compound, space group, method, result
MnPdPtCu, F-43m, DFT (r2SCAN), average Bader volume of Mn 10.0 Å³; average Bader volume of Pd 16.1 Å³; average Bader volume of Pt 19.2 Å³; average Bader volume of Cu 10.9 Å³
Sr2AuZn3Ge4, P-4m2, DFT (r2SCAN), average Bader volume of Sr 18.8 Å³; average Bader volume of Au 24.9 Å³; average Bader volume of Zn 16.7 Å³; average Bader volume of Ge 23.1 Å³
Ba2Ge3Ni, Fmmm, DFT (r2SCAN), average Bader volume of Ba 28.0 Å³; average Bader volume of Ni 20.4 Å³; average Bader volume of Ge 27.1 Å³
CaP2Rh2, I4/mmm, DFT (r2SCAN), average Bader volume of Ca 12.1 Å³; average Bader volume of Rh 16.7 Å³; average Bader volume of P 16.2 Å³
Ca3Ni7Zn2, R-3m, DFT (r2SCAN), average Bader volume of Ca 12.7 Å³; average Bader volume of Ni 15.9 Å³; average Bader volume of Zn 13.8 Å³
AlS2Tl, C2/c, r2SCAN+rVV10, average Bader volume of Tl 29.5 Å³; average Bader volume of Al 5.1 Å³; average Bader volume of S 31.7 Å³
Ba2LaCu3O7, Pmmm, DFT (r2SCAN), average Bader volume of Ba 22.0 Å³; average Bader volume of La 17.0 Å³; average Bader volume of Cu 10.7 Å³; average Bader volume of O 12.3 Å³
CaCl4CsK, I4mm, r2SCAN+rVV10, average Bader volume of Cs 38.5 Å³; average Bader volume of K 24.5 Å³; average Bader volume of Ca 12.4 Å³; average Bader volume of Cl 36.3 Å³
Ca2NbO6Rh, P21/c, DFT (r2SCAN), average Bader volume of Ca 11.4 Å³; average Bader volume of Rh 11.6 Å³; average Bader volume of Nb 8.8 Å³; average Bader volume of O 12.3 Å³
CsRh5S8, C2/m, DFT (r2SCAN), average Bader volume of Cs 32.7 Å³; average Bader volume of Rh 14.1 Å³; average Bader volume of S 20.6 Å³
NiPd4, R-3m, DFT (r2SCAN), average Bader volume of Ni 11.1 Å³; average Bader volume of Pd 15.0 Å³
Au4GaZn8, Pmm2, DFT (r2SCAN), average Bader volume of Au 21.7 Å³; average Bader volume of Zn 14.2 Å³; average Bader volume of Ga 16.5 Å³
CaO4Te, P2/c, DFT (r2SCAN), average Bader volume of Ca 11.7 Å³; average Bader volume of Te 9.0 Å³; average Bader volume of O 14.6 Å³
C15H15NO, P21, r2SCAN+rVV10, average Bader volume of C 10.6 Å³; average Bader volume of H 6.1 Å³; average Bader volume of O 15.0 Å³; average Bader volume of N 13.9 Å³
La2MgO4, Cmce, DFT (r2SCAN), average Bader volume of La 18.3 Å³; average Bader volume of Mg 4.3 Å³; average Bader volume of O 13.8 Å³
F2GeO, Pnna, r2SCAN+rVV10, average Bader volume of Ge 7.7 Å³; average Bader volume of O 16.5 Å³; average Bader volume of F 16.3 Å³
CuFeNa2O4, P2/m, r2SCAN+U, average Bader volume of Na 7.5 Å³; average Bader volume of Cu 8.1 Å³; average Bader volume of Fe 7.6 Å³; average Bader volume of O 13.0 Å³
LiMnPaO5, C2/c, r2SCAN+U, average Bader volume of Li 2.5 Å³; average Bader volume of Mn 6.6 Å³; average Bader volume of Pa 15.6 Å³; average Bader volume of O 12.0 Å³
FrAlCr2O8, P-3m1, r2SCAN+U, average Bader volume of Fr 38.5 Å³; average Bader volume of Al 3.2 Å³; average Bader volume of Cr 7.3 Å³; average Bader volume of O 16.7 Å³
(C12H14N2)Cl2, P-1, r2SCAN+rVV10, average Bader volume of C 9.8 Å³; average Bader volume of H 5.4 Å³; average Bader volume of N 13.3 Å³; average Bader volume of Cl 34.8 Å³
Hf2MgPt3, Imma, DFT (r2SCAN), average Bader volume of Mg 6.0 Å³; average Bader volume of Hf 12.4 Å³; average Bader volume of Pt 25.6 Å³
C14H10N2O2, P-1, r2SCAN+rVV10, average Bader volume of C 9.4 Å³; average Bader volume of H 6.8 Å³; average Bader volume of O 15.5 Å³; average Bader volume of N 17.1 Å³
Co2MnMo, Fm-3m, DFT (r2SCAN), average Bader volume of Mo 14.6 Å³; average Bader volume of Mn 10.9 Å³; average Bader volume of Co 12.6 Å³
Ag2CaMg9, I41/amd, DFT (r2SCAN), average Bader volume of Ca 18.5 Å³; average Bader volume of Mg 14.4 Å³; average Bader volume of Ag 58.2 Å³
Ge2IrMnY, I-4m2, DFT (r2SCAN), average Bader volume of Y 15.4 Å³; average Bader volume of Mn 12.1 Å³; average Bader volume of Ir 22.8 Å³; average Bader volume of Ge 18.6 Å³
Ba3InCmS6, R-3c, r2SCAN+rVV10, average Bader volume of Ba 26.3 Å³; average Bader volume of In 14.6 Å³; mean atomic basin volume of curium from Bader analysis 20.8 Å³; average Bader volume of S 30.0 Å³
Al3N2Y9, P-3m1, DFT (r2SCAN), average Bader volume of Y 18.8 Å³; average Bader volume of Al 41.4 Å³; average Bader volume of N 15.3 Å³
Rb2Se6U2V, C2/m, r2SCAN+rVV10, average Bader volume of Rb 29.0 Å³; average Bader volume of U 20.8 Å³; average Bader volume of V 12.5 Å³; average Bader volume of Se 35.9 Å³
CuMg5, P4/mmm, DFT (r2SCAN), average Bader volume of Mg 17.7 Å³; average Bader volume of Cu 32.2 Å³
Bi2In2La, Cmcm, r2SCAN+rVV10, average Bader volume of La 24.3 Å³; average Bader volume of In 26.8 Å³; average Bader volume of Bi 34.9 Å³
InPd3Sr2, R-3m, DFT (r2SCAN), average Bader volume of Sr 18.7 Å³; average Bader volume of Pd 24.0 Å³; average Bader volume of In 22.1 Å³
Pd7SbTe2, I4/mmm, DFT (r2SCAN), average Bader volume of Pd 17.9 Å³; average Bader volume of Sb 17.9 Å³; average Bader volume of Te 21.1 Å³